crystal, symmetry, system, functional, remark, result
Ag2Pd5Nb, I4/mmm, "indium substitutional on palladium (InPd) (next to 4 Ag, 2 Nb and 6 Pd), 1 out of 20", optB88-vdW, doubtful: it includes the strain energy of another functional's geometry, substitution energy 0.05 eV
Sn2GeS3Se3, P3m1, "arsenic substitutional on sulfur (AsS) (site 2 of 3), 1 out of 12", LDA, -, calculated HOMO-LUMO energy gap ΔE_HL 0.000 eV
NiCl2, P63mc, "2D slab, thickness 1 layer", HSE06, -, maximum local spin moment 1.604 μ_B
MnTl2Cl6, Fm-3m, -, PET-OMat-S (machine-learned potential), -, E_f -1.19 eV/atom